Simulation summary

Zn-Nb co-doped wurtzite GaN with 25% Zn and 12.5% Nb on the cation sites (zero stress, single Ga30Zn12Nb6N48 SQS, lowest-energy unconstrained switching path found, 48 f.u. reversed) was studied in DFT (r2SCAN) (remark: not checked against measurements), where its ferroelectric switching energy barrier equals 81.1 meV per formula unit. crystalline InGaZnO4 (R3m) at a substitutional Be doping level of 1.4×10²¹/cm³ (Zn-site fraction 11.1%) (crystal with separate Ga and Zn layers, neutral dopants in a periodic supercell, undoped r2SCAN lattice parameters, without SOC) was studied in HSE06 on r2SCAN geometries (remark: this method missed its lab check), where its calculated doped-minus-undoped band gap difference using the host-like band edges equals 0.051 eV. The V_Hf–V_O pair in ordered Hf0.5Zr0.5O2 [Pc] (polar orthorhombic phase, Hf and Zr in alternate (001) planes, charge -3, spin 1/2, on the O site with 2 Hf and 1 Zr at a mean 2.11 Å, about C1 symmetry, nucleus: O with 2 Hf at 2.11 to 2.24 Å and 2 Zr at 2.13 to 2.28 Å, 2.28 Å from the atom with the most spin) was studied in r2SCAN on HSE06 geometries, where its ¹⁷O quadrupole coupling constant equals -1.24 MHz and its site spin magnetisation (Voronoi-cell integration) equals 0.015 electrons. the gas-phase protolysis Rh(Me-amd)(CO)2 + HCOOH → Rh(HCOO)(CO)2 + HMe-amd (HMe-amd: N,N'-dimethylacetamidine, Me-amd: N,N'-dimethylacetamidinate) was studied in ωB97X-D3(BJ), where its new Rh–O bond length in the first product equals 2.11 Å, its Mayer bond order of the new Rh-O bond in the first product equals 0.84, its Rh Hirshfeld charge (first product) equals 0.28 e, its new H–N bond length in the second product equals 1.00 Å and its H-N Mayer BO (bond formed, product 2) equals 0.97. PtHg4 [Im-3m] (r2SCAN-relaxed structure) was studied in r2SCAN with spin–orbit coupling + Boltzmann transport with a constant mean free path (remark: not checked against measurements), where its transverse Lorentz-force magnetoresistance Δρ/ρ (mean over three axes, B × MFP = 100 T nm) equals 2.3 %, its transverse Lorentz-force magnetoresistance Δρ/ρ (mean over three axes, B × MFP = 1000 T nm) equals 130 %, its orbital Δρ/ρ (B ∥ I, three-axis average, Bℓ = 100 T nm) equals 1.0 % and its orbital Δρ/ρ (B ∥ I, three-axis average, Bℓ = 1000 T nm) equals 22 %. a lone Nb atom on free-standing defective graphene with a two-atom vacancy was studied in r2SCAN+rVV10 (remark: this method missed its lab check), where its maximum binding energy over all sites, relative to the free atom (positive = bound) equals 8.29 eV, its energy at the top of the pass-through barrier, relative to the atom far from the sheet equals -6.02 eV, its energy relative to bulk Nb at its deepest site equals -1.53 eV, its transition-state energy for passing through the sheet, relative to bulk Nb equals 0.75 eV, its energy relative to an adatom on the pristine sheet at its deepest site equals -7.04 eV and its transition-state energy of through-layer migration, adatom on the pristine layer as reference equals -4.77 eV. an isolated neutral Mg–S atom pair (lowest state found, referenced to the free atoms) was studied in scalar-relativistic CCSD(T) (remark: not checked against measurements), where its two-body interaction energy at 0.9 Å separation equals 72.93 eV, its two-body interaction energy at 1 Å separation equals 49.57 eV, its two-body interaction energy at 1.1 Å separation equals 34.42 eV, its two-body interaction energy at 1.2 Å separation equals 23.83 eV, its two-body interaction energy at 1.3 Å separation equals 15.99 eV and its two-body interaction energy at 1.4 Å separation equals 10.11 eV. Within HSE06 on r2SCAN geometries, an O atom (bonded to 2 In and 2 Zn; 3.45 Å from the defect) at interstitial H (charge +1; as a hydroxyl; nearest metals In at 2.3 Å, In at 2.5 Å, In at 2.6 Å, Ga at 2.6 Å and In at 3.2 Å) in amorphous In-Ga-Zn oxide (In:Ga:Zn = 5:1:3) (remark: such values missed their lab check; a learned potential made the glass) is found to have a nuclear quadrupole coupling constant C_Q of ¹⁷O of -2.09 MHz. An O atom (bonded to 1 Ga and 3 Zn; 3.92 Å from the defect) at interstitial H (charge +1; as a hydroxyl; nearest metals Zn at 2.3 Å, Zn at 2.3 Å, In at 2.6 Å, Ga at 2.8 Å and In at 3.0 Å) in amorphous In-Ga-Zn oxide (In:Ga:Zn = 2:1:1) was studied in LAK on r2SCAN geometries (remark: such values missed their lab check; a learned potential made the glass), where its nuclear quadrupole coupling constant C_Q of ¹⁷O equals -2.60 MHz. Within r2SCAN+rVV10, the reaction Ta(NMe2)5 → Ta(NMe2)4* + NMe2* (Ta(NMe2)5 = pentakis(dimethylamido)tantalum) on a-Al2O3 with a surface OH coverage of 7.2 per nm² (cell footprint 1.11 nm²) (remark: crowded by its periodic images; one patch of a glass that a learned potential made; other bonds change too; the slab has a lower form) is found to have a d_TS(Ta–O) of the bond formed in the reaction of 2.23 Å, a d_TS(N–Al) of the bond formed in the reaction of 1.89 Å, a Ta–N separation at the saddle point for the bond that breaks of 2.66 Å and a lower bound on the magnitude of the imaginary vibrational frequency at the transition state of 42 cm⁻¹. Within ωB97X-D3(BJ), gaseous MgEt2⁻ (doublet, anion of: diethylmagnesium) is found to have a zero-point vibrational energy (ZPVE) of 3.413 eV. Within DFT (LDA), polar orthorhombic (Pca21) Hf0.5Zr0.5O2 with In on 12.5% of the cation sites and Nb on 12.5% of the cation sites (at zero stress, one Hf12Zr12In4Nb4O64 SQS realization, spatially uniform switching, roles of polar and spacer layers exchanged) (remark: not checked against measurements) is found to have an E_reversed − E_initial (dopants fixed in place) of -0.9 meV per formula unit and a ferroelectric polarization P_s along c, half of the total reversal 2P_s of 56.7 μC cm⁻². Ni substituting for one Ta atom in the first layer of the Ta(110) surface was studied in BEEF-vdW on rescaled rev-vdW-DF2 geometries (remark: the same calculation in rev-vdW-DF2 missed its lab check on pure metals), where its substitutional formation energy referenced to ferromagnetic solid Ni and to solid Ta equals -0.46 eV and its impurity segregation energy, E(this site) − E(same site type 4.6 Å deep) equals -0.50 eV. Within a collision-limit estimate on ωB97M-V//PBE0-D3(BJ) with Lindemann falloff, the gas-phase reaction Zr(CH3O)(MeCp)2(CH3) → Zr(MeCp)2(CH3) + CH3O (remark: not checked against measurements) is found to have a log k upper limit (base 10, k in s⁻¹) at 300 °C and 100 Pa N2 of -18.8. the reaction CCN* → CN* + C* on Al/Ir-terminated IrAl(110) was studied in harmonic transition-state theory on r2SCAN+rVV10//rev-vdW-DF2 (remark: the same calculation in rev-vdW-DF2 missed its lab check on barriers; the surface itself rearranges), where its log10(k_1/s⁻¹), forward step, T = 200 °C equals -1.3, its log10(k_1/s⁻¹), forward step, T = 300 °C equals 1.2, its log10(k_1/s⁻¹), forward step, T = 400 °C equals 2.9 and its log10 of the reverse rate constant in s⁻¹ at 300 °C, per site at unit coverages equals -0.2. W_Cu in fcc Cu was studied in DFT-PBEsol (remark: this method missed its lab check), where its isotropic elastic dipole (positive for lattice expansion) equals 6.0 eV. Within optB88-vdW on rev-vdW-DF2 geometries, an ordered monolayer of the phosphonic acid C11H26NO3P (R-PO(OH)2 → RPO3H* + H*, R = 11-aminoundecyl, H* on a surface anion) on unmodified Cu2O (111) surface (packing density 4.84 molecules/nm², 3 per supercell) (remark: this kind of calculation missed its lab check; such changes were mostly too negative; a non-stoichiometric surface may be more stable; not every molecule is bonded to the surface; protons moved, so the layer isn't quite the equation's product; includes a rearrangement of the surface) is found to have a work function shift relative to the uncoated surface, from the vacuum potential step in the absence of band bending of -1.59 eV. A C atom (in a molecule with no bond to the surface; bonded to 3 H and C; one of 2 alike) of intact adsorbed iPrOH on (101) surface of α-cristobalite SiO2 with a single-silanol density of 4.9 nm⁻² (adsorbate coverage of 0.61 per nm²) was studied in r2SCAN on r2SCAN+rVV10 geometries, where its Q_Bader of C (ground state) equals 0.09 e, its Bader charge on C in the core-hole state, including the charge of the hole equals -1.11 e, its adsorbate Bader electron gain in the core-hole state (overstates charge transfer) equals 0.05 and its difference between the highest and lowest initial-state C 1s shifts of like atoms equals 0.06 eV. an O2 molecule at an interstitial site in amorphous InGaZnO with an In:Ga:Zn ratio of 5:1:6 (at a site beside a void where it rests at charge 0 as a triplet O2 molecule, with O bonded to In at 2.64 Å, and O bonded to Zn at 2.29 Å, Zn at 2.38 Å) was studied in HSE06 (relaxed in HSE06) (remark: a learned potential made the glass; not checked against measurements, and a related check on crystals missed; one site in one model; includes a lasting rearrangement of the glass), where its (−/2−) CTL below the CBM equals 0.80 eV. Within rev-vdW-DF2, the CH3C(C)CH* + O* → CH2C(C)CH* + OH* step on the (10-15) surface of Ru is found to have a length of the breaking C-H bond in the transition state of 1.48 Å, a forming H-O bond distance at the TS of 1.18 Å, an absolute value of the transition-state imaginary frequency, frozen slab of 1288 cm⁻¹, a Bader charge on the adsorbate in the transition state (net) of -1.41 e and a ZPE difference between transition state and initial state of -0.14 eV. Within rev-vdW-DF2//r2SCAN+rVV10, HfCl4 adsorbed on a full inhibitor layer of (dimethylamino)trimethylsilane (bound by SiMe3(NMe2) + H* → SiC3H9* + C2H7N; 3.0 per nm²) on hydroxylated monoclinic ZrO2(-111) with 4.5 bridging OH nm⁻² (cell footprint 1.33 nm²) (remark: not checked against measurements) is found to have an adsorption energy of the intact molecule, negative when bound of -0.30 eV. Within r2SCAN ΔSCF, a Ga atom (neighbours O at 1.83, 1.86 and 1.89 Å; H at 1.54 Å; nearest metal Ga at 3.06 Å; 1.54 Å from the defect) at interstitial H (charge -1; as H on metal; nearest metals Ga at 1.5 Å and In at 3.3 Å) in a-InGaZnO4 (low density, 4.75 g/cc) (remark: not checked against measurements; a learned potential made the glass; usually not the lowest form at this charge; without the cell's charged background, about 0.2 eV higher per unit of positive charge) is found to have a Ga 2p core-level shift (CLS) from the mean Ga binding energy in the pristine film of -0.16 eV. Within ωB97M-V//r2SCAN+rVV10, the reaction Y* + CH3OH(g) → Y(OCH3)* + H* (on O) at a top Y atom (originally bonded to 5 O) on clean Y2O3(111) surface of the bixbyite phase (simulation cell with a 1.94 nm² cross-section parallel to the surface) (remark: not checked against measurements; a state may be metastable) is found to have a ΔE_rxn for the ligand-uptake step of -0.55 eV. Within PBE0-D3(BJ) on r2SCAN+rVV10 geometries, the reaction Si-N + HF → Si-F + H-N of one molecule with one Si-N bond in hydrogenated amorphous silicon nitride (SiN:H) with 20% H (modelled as Si44N62H26) (at one 1.79 Å bond picked for a low transition state, with the attacked Si bonded to 1 H and 3 N, and the leaving N to 1 H and 2 Si at angles of 109° and 136° to the bond) (remark: the glass is a bond-switching model) is found to have a calculated E_LUMO − E_HOMO at Γ for the starting cell without the molecule of 6.19 eV.